Computed values

According to PET-OMAD-S+D3(BJ) (machine-learned potential), ordered SnNBr$_{0.5}$I$_{0.5}$ (Pmm2) (remark: without LO-TO splitting) has an ω$_{max}$(Γ) of 754 cm⁻¹.

According to GGA-PBEsol, BaRh$_{3}$Pb$_{2}$ (P6/mmm) has a bulk modulus K of 107 GPa.

At the HSE level, HgPbSTe (R3m) shows an electron band mass of 0.13 m_e.

According to HSE, ordered PdPtSi$_{0.75}$Ge$_{0.25}$ (I4mm) has a near-Fermi-level density of states (DOS, window half-width ≈ 0.4 eV) of 0.162 states/eV per atom.

According to DFT-LDA, In$_{9}$SnBi$_{2}$ (P4/mmm) (-1% biaxial strain in the (001) plane) has a near-Fermi-level density of states (DOS, window half-width ≈ 0.4 eV) of 0.502 states/eV per atom.

According to r²SCAN, TiVNiSi3 (Amm2) has a near-Fermi-level density of states (DOS, window half-width ≈ 0.2 eV) of 0.537 states/eV per atom.

At the LAK level, NbCoGe (Pnma) (remark: doubtful: it includes the strain energy of another functional's geometry) shows an E$_{f}$ of -0.29 eV/atom.

At the r²SCAN level, Ti$_{2}$AlN (P6$_{3}$/mmc) (+0.75% biaxial strain in the (11-20) plane) shows a cell volume per atom of 13.2 Å^3/atom.

At the EAM (force field) level, WCo$_{2}$ (Fd$\bar{3}$m) shows an aggregate compressional wave velocity V$_{P}$ of 5.094 km s⁻¹, a polycrystalline transverse sound velocity of 2.541 km s⁻¹ and a Debye temperature derived from elastic moduli of 362.5 K.

At the r²SCAN level, BiGa$_{2}$AlN$_{4}$ (C2) shows a calculated band gap E$_{g}$ of 0.71 eV.

At the DFT-LDA level, AlAsSe (P2$_{1}$/m) shows an E$_{f}$ of -0.50 eV/atom.

According to WC, TlInF$_{6}$ (R$\bar{3}$) has an electron band mass of 0.52 m_e.